Computed values

C substituting for Si at the metastable form of the coincidence interface of Si-terminated NiSi2(111) with N-terminated TiN(111), areal solute density 1/0.88 nm⁻², commensurate 7:12 surface cells, θ = 10.9°, ε(TiN) = -2.8%, -2.8% | r2SCAN (remark: not checked against measurements; an idealized interface, with no sites tried inside the TiN; the clean interface may be only metastable; the conductor would break within itself first; the fracture surfaces are metastable) | free-surface segregation energy from its most stable form, off the lattice sites beside an empty Si site, in bulk NiSi2 (negative if bound) (solute on the NiSi2 fracture surface): -1.60 eV